Simulation summary

r2SCAN run on Ru (P63/mmc), ordered alloy with Be on 1 of 16 Ru sites, neutral Ru15Be cell of symmetry P-6m2, in tension along [0001], other stresses relaxed (remark: run without spin, though a magnetic state lies lower at the highest stress) finished: tensile Cauchy stress σ at a strain of 1% = 4.91 GPa, tensile Cauchy stress σ at a strain of 2.5% = 11.8 GPa, tensile Cauchy stress σ at a strain of 5% = 22.0 GPa, tensile Cauchy stress σ at a strain of 7.5% = 29.7 GPa, tensile Cauchy stress σ at a strain of 10% = 33.0 GPa, tensile Cauchy stress σ at a strain of 12.5% = 33.5 GPa